According to SevenNet-l3i5+D3(BJ) (machine-learned potential), InSbSeTe2 (R-3m) has an elastic modulus C44 of 17.96 GPa and a Poisson's ratio (Voigt–Reuss–Hill average) of 0.349.
According to MACE-MPA-0 (machine-learned potential), ordered Cs0.5K0.25Rb0.25Mg0.5Cd0.5Sb (Fmm2) has a V/N of 36.4 Å^3/atom.
At the HSE12+SOC level, the (11-20) surface of Ba2PI (R-3m) (11.7 Å film) shows a computed lowest direct bandgap of 1.906 eV.
At the WC level, a boron-for-carbon substitution in Zr6InC (zirconium indium carbide) (R-3) (site fraction 1/4) (remark: doubtful: the average over energy may be far from the value at the Fermi level itself, and can even change the other way) shows a density of states within about 0.4 eV of the Fermi energy of 1.018 states/eV per atom.
At the r2SCAN+SOC level, an antimony-for-arsenic substitution (site 1 of 2) in ordered In0.4Al0.6P0.2As0.8 (I-4m2) (site fraction 1/12) (remark: doubtful: it includes the strain energy of another functional's geometry) shows a ΔE_sub of 0.76 eV.
At the hybrid DFT (HSE06) level, a neutral Se interstitial in RbAg3Se2 (P-3m1) (36-atom cell) shows a computed largest spacing between adjacent energy levels near the Fermi level of 1.482 eV, a computed HOMO-LUMO gap of 0.513 eV, a net spin magnetic moment per cell of 2 Bohr magnetons and a max. atomic spin moment ms of 0.746 Bohr magnetons.
According to PET-MAD-S 1.6 (machine-learned potential), a neutral tungsten antisite on the molybdenum site in Ta-W-Mo compound TaWMo2 (P4/mmm) (32-atom supercell, referenced to the pure elements) has an E_form of 0.15 eV.
According to hybrid DFT (HSE06), a (10-11) slab of Ca-Zn-Bi compound CaZn2Bi2 (P-3m1) (3.5 Å thin film) (remark: doubtful: it includes the strain energy of another functional's geometry) has a surface energy σ of 0.35 J m-2.